[r2SCAN+rVV10] B diffusion along the coincidence interface of Rh(111) with two sheets of graphene, lattice-matched at 13:16 surface cells with a 13.9° twist, mismatch strain of -1.6% and -1.6% taken up by graphene (remark: the same calculation in r2SCAN missed its lab check; an idealized interface): migration barrier of the interstitial B (along [-101]) = 0.69 eV, migration barrier of the interstitial B (along [1-21]) = 0.69 eV